compound & symmetry & case & method & enthalpy with the P4/ncc phase taken as zero [meV atom⁻¹] \\
\hline
WO$_{3}$ & P4/nmm, No. 129 & pressurized to 8 GPa & MACE-MPA-0 (machine-learned potential) & 21.36 \\